the reaction H2O* + O* → 2 OH* on Ru(0001) precovered with 11.8 O per nm² (1.02 nm² cell) was studied in rev-vdW-DF2 (remark: this method missed its lab check on clean surfaces' barriers; the layer rearranges into a higher form than its reference, and a lower one may exist), where its energy barrier measured from the isolated adsorbed reactants equals 0.85 eV.
Within rev-vdW-DF2, CH3C(C)O* + O* -> CH2C(C)O* + OH* on Mo (321) (remark: this method missed its lab check) is found to have an energy barrier measured from the isolated adsorbed reactants of 1.33 eV.